DFT results

Calculations on solid Cu4(C3F5O2)4 (C3F5O2 has SMILES O=C([O-])C(F)(F)C(F)(F)F) (molecular crystal, P-1, Z = 2 (primitive cell), ordered model of the disordered structure) with rev-vdW-DF2 (remark: the crystal's bond lengths may be wrong, to judge by measurements) yield a shortest intermolecular Cu-O contact of 2.53 Å.